Computed values

## Cs3PbPu2O9 [Cm]
hybrid DFT (HSE06) results
calculated energy band gap: 2.09 eV

## monoclinic CsY(NH2)4 [C2/c]
DFT (r2SCAN) results
formation energy: -0.62 eV per atom

## orthorhombic ScVF7 [Cmcm]
r2SCAN+U shifted to the HSE06 gap results
refractive index along the a axis at 589 nm: 1.57
refractive index for 589 nm light polarised parallel to the b-axis: 1.68
refractive index n in the crystallographic c direction at λ = 589 nm: 1.59

## monoclinic Ca3In2Cl8 [C2/m]
r2SCAN+rVV10 results
calculated energy band gap: 4.19 eV

## monoclinic Au2ZnAl [C2/m]
DFT (r2SCAN) results
abs. cross section per particle volume (small sphere in water, 400–700 nm): 9.9 μm²/μm³
abs. cross section per particle volume (small sphere in water, 700–1350 nm): 3.1 μm²/μm³

## tetragonal YPtZnGe2 [I-4m2]
DFT (r2SCAN) results
occupation n_4d per Y atom: 2.2
band center ε_4d − EF of occupied Y states: -2.90 eV
occupation n_5d per Pt atom: 9.1
band center ε_5d − EF of occupied Pt states: -4.06 eV
occupation n_3d per Zn atom: 9.9
band center ε_3d − EF of occupied Zn states: -8.16 eV

## monoclinic V3WSe8 [Cm]
r2SCAN+rVV10 results
max. atomic-sphere spin moment ms: 1.13 Bohr magnetons

## monoclinic Ba2MgAg6In [C2/m]
DFT (r2SCAN) results
real permittivity ε′ at 633 nm: -12
imaginary part of the relative permittivity at 633 nm: 12

## orthorhombic KBi3O4Cl2 [Amm2]
r2SCAN shifted to the HSE06 gap+SOC results
static index of refraction (electronic only): 2.16
electronic part of the relative permittivity (εel): 4.65
refractive index at 589 nm: 2.25
long-wavelength Δn: 0.174
double refraction for 589 nm light: 0.202
Abbe number: 17

## Sr2PdZn3Ga4 [P-4m2]
DFT (r2SCAN) results
Pd quadrupolar coupling constant CQ (absolute value): 57.3 MHz
highest Pd NQR frequency: 17.2 MHz

## Mg(VO)4(PO4)4 [P1]
r2SCAN+U results
absolute difference between majority- and minority-spin VBM energies: 1.46 eV
CBM offset between the two spin channels: 0.02 eV

## FrLaS2 [R-3m]
r2SCAN+rVV10 results
La–S nearest-neighbor distance: 2.92 Å
Fr–S nearest-neighbor distance: 3.59 Å

## Y2NiIrIn4 [Amm2]
DFT (r2SCAN) results
real permittivity ε′ at 633 nm: 0.80
imaginary part of the relative permittivity at 633 nm: 19

## monoclinic Ca2CeTaN4 [P2/m]
DFT (r2SCAN) results
D(EF): 0.36 per eV per atom

## tetragonal Cs2V4O9 [I-42d]
r2SCAN+U shifted to the HSE06 gap results
direct absorption onset at α = 1 μm⁻¹: 3.79 eV
calculated excess of the optical onset over the energy gap: 0.00 eV
direct absorption onset at α = 10 μm⁻¹: 4.31 eV
direct optical absorption coefficient α at λ = 589 nm: 0.00 per μm
ideal solar cell efficiency for a 0.5 μm thick absorber with direct absorption only: 0.2 %

## monoclinic Bi4(P2Se6)3 [P21/c]
r2SCAN+SOC results
SOC-induced valence-band spin splitting: 0.00 meV
valence-band spin-splitting coefficient α: 0.00 eV Å
conduction band spin-splitting energy: 0.00 meV
spin-splitting strength α in the conduction band: 0.00 eV Å

## orthorhombic YScAg4 [Cmmm]
DFT (r2SCAN) results
D(EF): 0.37 per eV per atom

## trigonal Ag2NiTi2S6 [P-31m]
r2SCAN shifted to the HSE06 gap results
static index of refraction (electronic only): 3.54
electronic part of the relative permittivity (εel): 12.5
refractive index at 589 nm: 3.92
long-wavelength Δn: 0.370
double refraction for 589 nm light: 0.958
direct absorption onset at α = 1 μm⁻¹: 1.53 eV

## orthorhombic W3CrB3 [Cmcm]
DFT (r2SCAN) results
absorptive part ε2 of the interband dielectric function averaged from 800 to 2500 nm: 63

## Ca2CoIr2 [Immm]
DFT (r2SCAN) results
volume per atom: 20.0 Å3/atom

## monoclinic Zr2NiRh [P21/m]
DFT (r2SCAN) results
C44: 61.2 GPa
C55: 24.3 GPa
C66: 56.7 GPa
C15: 8.0 GPa
C25: 3.8 GPa
C35: 1.2 GPa

## HoFe6Ga6 [Immm]
DFT (r2SCAN) results
total moment (4f moments not included): 13.07 μB per formula unit
magnetisation excluding the 4f contribution: 0.83 T
percent spin polarization at the Fermi level excluding 4f moments: 49

## monoclinic Hf2ZnP [P21/m]
DFT (r2SCAN) results
plasma frequency ωp: 3.68 eV
vF,rms: 4.34 ×10⁵ m/s
λ × ρ0: 17.2 ×10⁻¹⁶ Ω m²
minimum plasma frequency: 2.33 eV
ωp,max: 4.93 eV
best-axis ρλ: 9.88 ×10⁻¹⁶ Ω m²

## Fe3Ni4Zn [Pmmm]
DFT (r2SCAN) results
Bader partial charge averaged over Fe sites: 0.36 e
Bader partial charge averaged over Ni sites: -0.31 e
Bader partial charge averaged over Zn sites: 0.17 e

## Sc4CuAg [F-43m]
DFT (r2SCAN) results
ε2 at 0.5 eV excluding the intraband (Drude) term: 69
ε2 at 0.75 eV excluding the intraband (Drude) term: 41
ε2 at 1 eV excluding the intraband (Drude) term: 32
ε2 at 1.25 eV excluding the intraband (Drude) term: 32
ε2 at 1.5 eV excluding the intraband (Drude) term: 21
ε2 at 2 eV excluding the intraband (Drude) term: 23

## rhombohedral Mn5O8 [R-3m]
r2SCAN+U results
formation energy relative to the convex hull: 100 meV atom⁻¹
D_calc: 4.32 g/cm^3
observed: Mn5O8 (monoclinic, C2/m): density 4.85 g/cm³ (293 K)

## rhombohedral Sc4NiRh2Au [R-3m]
DFT (r2SCAN) results
formation energy: -0.82 eV per atom

## monoclinic magnesium metavanadate [P21]
DFT (r2SCAN) results
V–O nearest-neighbor distance: 1.61 Å
Mg–O nearest-neighbor distance: 2.01 Å

## RbCuFe2Br8 [C2/m]
r2SCAN+U+rVV10 results
net magnetic moment μ: 0.00 μ_B/atom

## triclinic C32H18F4 [P-1]
r2SCAN+rVV10 results
Bader partial charge averaged over C sites: 0.05 e
Bader partial charge averaged over H sites: 0.06 e
Bader partial charge averaged over F sites: -0.68 e

## monoclinic Y4CSe [P2/m]
DFT (r2SCAN) results
Y 4d partial density of states at the Fermi level per eV per Y atom: 0.61
C 2p partial density of states at the Fermi level per eV per C atom: 0.11
Se 4p partial density of states at the Fermi level per eV per Se atom: 0.041

## hexagonal Zr6PdIn2 [P-62m]
DFT (r2SCAN) results
net magnetic moment μ: 0.00 μ_B/atom